1. α-cristobalite SiO2(101) surface with 4.9 single silanol groups/nm², reaction OH* + AcOH → OAc* + H2O (surface group's replacement), simulation box cross-sectional area: 1.63 nm2: HSE06-D3(BJ)//r²SCAN+rVV10 with a ωB97M-V cluster correction (remark: not checked against measurements) adsorption energy before reaction (negative if bound) -0.94 eV, reaction energy (from the separated reactants to the separated products) -0.05 eV, reaction energy (from the separated reactants to the adsorbed products, before desorption) -0.51 eV, desorption energy of the gaseous product 0.46 eV
2. Si(111):H (1 H per top Si), etch step (*Si)3Si(OCH3) + HF(g) → (*Si)2SiF(OCH3) + *SiH (HF breaking the Si-Si back bond), simulation box with 1.15 nm² in-plane area: HSE06-D3(BJ)//r²SCAN+rVV10 (remark: not checked against measurements) adsorption energy before reaction (negative if bound) -0.42 eV, reaction energy (from the separated reactants to the product) -0.35 eV